Calculations on 1T-rhodium ditelluride (P-3m1, trigonal) ((0001) biaxial strain, ε = -2.4%) with PBEsol yield a lattice strain perpendicular to the (0001) planes of 2.823 %.
Calculations on Cd3HgS2Se2 (P3m1, trigonal) ((0001) biaxial strain, ε = +3%) with PBEsol yield a lattice strain perpendicular to the (0001) planes of -2.745 %.